DFT results

Task: estimate the revTPSS result for substitutional Si on the As site (Si_As) (site 1 of 2) in As2Ga3Sb [P3m1] (on 1 of 8 sublattice sites).
Answer: computed HOMO-LUMO gap 0.000 eV

Q: What does DFT-PBE give for Sb substituting for Sn in SnGeO4 [I41md] (25% Sb)?
A: The computed HOMO-LUMO gap is 0.000 eV and the computed largest Eg near the Fermi energy is 0.264 eV.

Q: What does DFT-PBE give for a neutral Sn vacancy defect (Vac_Sn) in ordered Si0.5Ge0.25Sn0.25 [Pmm2] (in-plane biaxial strain of +2%, (001)-oriented ({001} in the tetragonal setting), supercell size 32 atoms)?
A: The computed HOMO-LUMO gap is 0.000 eV.

Q: What does DFT-PBEsol give for a neutral Ge-on-Te antisite (site 4 of 5) in SnGe4Te5 [Cm] (30-atom cell)?
A: The computed HOMO-LUMO gap is 0.000 eV.

Task: estimate the PBE+D3(BJ) result for substitutional Pb on the Al site (Pb_Al) (site 2 of 2) in AlIn2N3 [P3m1] (on 1 of 6 sublattice sites) (remark: doubtful: the moment doesn't fit the electron count, so bands are partly filled on this k-mesh).
Answer: computed HOMO-LUMO gap 0.000 eV

Task: estimate the DFT-PBEsol result for a neutral Ge vacancy defect (Vac_Ge) (next to 2 Ge and 2 Si) in Ge5Si [Cm] (periodic cell with 30 atoms).
Answer: computed HOMO-LUMO gap 0.000 eV

Q: What does DFT-PBE give for a neutral S vacancy in a sheet of SnS2 (36-atom cell)?
A: The computed HOMO-LUMO gap is 0.650 eV.

Task: estimate the PBEsol+D3 result for a neutral As vacancy defect (Vac_As) in Al3AsPSb [P3m1] (periodic cell with 24 atoms) (remark: doubtful: the moment doesn't fit the electron count, so bands are partly filled on this k-mesh).
Answer: computed HOMO-LUMO gap 0.000 eV

Q: What does DFT-PBE give for neutral interstitial O (O_i) in Hg2MgTe3 [P3m1] (periodic cell with 24 atoms)?
A: The computed HOMO-LUMO gap is 0.023 eV.

Q: What does DFT-PBEsol give for Ag substituting for Cu in chalcopyrite CuGaSe2 [I-42d] (1 in 8)?
A: The computed HOMO-LUMO gap is 0.120 eV.

Task: estimate the PBE0 result for substitutional Ta on the Ti site (Ta_Ti) (site 1 of 2) in C2SiTi [P3m1] (on 1 of 8 sublattice sites).
Answer: computed HOMO-LUMO gap 0.000 eV

Q: What does rev-vdW-DF2 give for Li substituting for C (site 1 of 2) in graphite (C) [P63/mmc] (3.57% Li)?
A: The computed HOMO-LUMO gap is 0.000 eV.

Task: estimate the DFT-HSE06 result for a neutral Te-on-Al antisite in Ge2SbAlTe5 [P3m1] (36-atom cell) (remark: doubtful: the step to a band edge, which was taken from another method's bands, may not hold here).
Answer: computed HOMO-LUMO gap 0.000 eV

Task: estimate the DFT-r2SCAN result for substitutional Zn on the In site (Zn_In) (next to 1 As, 1 P and 2 Sb) in AlAsIn3P2Sb [Pm] (doped with 8.33% zinc).
Answer: computed HOMO-LUMO gap 0.000 eV

Q: What does DFT-HSE06 give for a neutral Ge vacancy in a sheet of GeS2 (36-atom cell)?
A: The computed HOMO-LUMO gap is 1.719 eV, the M_tot per cell is 4 μ_B and the maximum site-projected spin moment is 0.423 μ_B.

Q: What does PBE+D3(BJ) give for a neutral Mo vacancy defect (Vac_Mo) (next to 6 S) in MoS2Te2W [P3m1] (periodic cell with 36 atoms)?
A: The computed HOMO-LUMO gap is 0.000 eV.

Q: What does DFT (LDA) give for Si substituting for Al (site 3 of 5) in GaAl5As4Sb2 [P1] (1 in 10)?
A: The computed HOMO-LUMO gap is 0.000 eV.

Task: estimate the mBJ result for As2CdGe [Aem2].
Answer: computed HOMO-LUMO gap 0.000 eV

Q: What does DFT-PBEsol give for a neutral W vacancy defect (Vac_W) in cubic O3W (periodic cell with 32 atoms)?
A: The computed HOMO-LUMO gap is 0.000 eV.

Q: What does AM05 give for SiGe7 [P3m1]?
A: The computed HOMO-LUMO gap is 0.078 eV.

Task: estimate the DFT-PBE result for substitutional In on the Si site (In_Si) (site 2 of 2) in AgBa2Si3 [Fddd] (on 1 of 12 sublattice sites).
Answer: computed HOMO-LUMO gap 0.000 eV

Task: estimate the vdW-DF result for a neutral Se vacancy in Mo2SeTe3 [P3m1] (24-atom cell).
Answer: computed HOMO-LUMO gap 0.000 eV

Task: estimate the HSEsol result for substitutional Ag on the Cd site (Ag_Cd) in zinc blende CdSe (on 1 of 16 sublattice sites).
Answer: computed HOMO-LUMO gap 0.000 eV and maximum site-projected spin moment 0.097 μ_B

Task: estimate the DFT (LDA) result for substitutional Sn on the In site (Sn_In) (next to 4 P) in AsIn5N2P2 [I-4m2] (doped with 20% tin).
Answer: computed HOMO-LUMO gap 0.000 eV